InGaZnO4 (amorphous, low density, 5.24 g/cm³), O atom (bonded to 1 Ga and 3 Zn; 3.86 Å from the defect) at interstitial H (charge -1; as H on metal; nearest metals Zn at 1.8 Å, In at 1.9 Å, Zn at 2.7 Å, Ga at 2.7 Å and In at 2.8 Å)
functional: r2SCAN
remark: such values missed their lab check; a learned potential made the glass; usually not the lowest form at this charge; includes a lasting rearrangement of the glass
nuclear quadrupole coupling constant C_Q of ¹⁷O: -2.96 MHz
electric field gradient asymmetry parameter: 0.68